First-principles data

PBEsol gives AlIn3O6 (Imm2) (remark: doubtful: the cell and its end members may not have kept one structure) an energy of mixing ΔE_mix (reference states: Al2O3 and In2O3, both in space group P63/mmc) of 147.0 meV per atom. HSEsol predicts that Al3In5O12 (Imm2, No. 44) (remark: doubtful: it includes the strain energy of another functional's geometry) has an energy of mixing ΔE_mix (reference states: Al2O3 and In2O3, both in space group P63/mmc) of 142.6 meV per atom.